Task: estimate the DFT-r2SCAN result for Li₂MgSb in F4̄3m.
Answer: mass per unit volume 3.23 g/cm³, E_compound − E_competing phases 282 meV per atom, E_coh per atom 2.20 eV per atom and D(EF) 0.31 per eV per atom

Q: What does DFT-r2SCAN give for Th₂WTeO₁₀ in P1̄?
A: The volume per atom is 14.8 Å³ per atom.

Task: estimate the r²SCAN, for the best-conducting or the mean polarisation result for Li₈AlN in P3m1.
Answer: first plasmon energy Ep (best-conducting or mean polarisation) 5.48 eV

Task: estimate the r²SCAN+rVV10 result for CsBeAs in P63/mmc.
Answer: ΔEf -0.49 eV per atom